Simulation summary

Li6Hf2O7 (C2/c), -1.5% biaxial strain in the (001) plane by GGA-PBE → distance from Li to its farthest first-shell neighbor 2.420 angstrom, relative change in the (001) interplanar spacing 0.792 %
LiAlNb2O6 (Pmm2), pressure: 4 GPa by r²SCAN → distance from Li to its farthest first-shell neighbor 2.230 angstrom, volume change -3.362 %
LiNbO3 (C2/m), +1% uniaxial strain along [010] by GGA-PBEsol → distance from Li to its farthest first-shell neighbor 2.060 angstrom, average lateral strain -0.070 %
LiCoF4 (P21/c), +2% [100] uniaxial strain by GGA-PBE (remark: not the ground state) → distance from Li to its farthest first-shell neighbor 2.107 angstrom, average lateral strain -0.554 %
NaLiSb2Se4 (Pmm2) by r²SCAN → distance from Li to its farthest first-shell neighbor 2.858 angstrom
RbLiF2 (C2/c), +2.4% [100] uniaxial strain by GGA-PBEsol → distance from Li to its farthest first-shell neighbor 1.879 angstrom, average lateral strain -0.610 %
Li6F5Br (P2/m), pressure: 4 GPa by GGA-PBE → distance from Li to its farthest first-shell neighbor 2.257 angstrom, volume change -8.744 %
Li3TaO4 (Pmn21), -0.5% uniaxial strain along [001] by r²SCAN → distance from Li to its farthest first-shell neighbor 2.057 angstrom
NaLi3H4 (Pmmm), biaxially strained by -0.75% in the (100) plane by GGA-PBE → distance from Li to its farthest first-shell neighbor 2.188 angstrom, relative change in the (100) interplanar spacing 0.154 %
lithium metagermanate (Li2GeO3) (Cmc21), biaxially strained by -1.6% in the (001) plane by GGA-PBEsol → distance from Li to its farthest first-shell neighbor 2.089 angstrom, relative change in the (001) interplanar spacing 1.131 %